rock-salt CsF (Fm-3m), (110) surface, 6.3 Å film by GGA-PBEsol → surface energy σ 0.3 J/m^2
LaSO (Cmce), (110) surface, 10.9 Å film by GGA-PBE → surface energy σ 0.8 J/m^2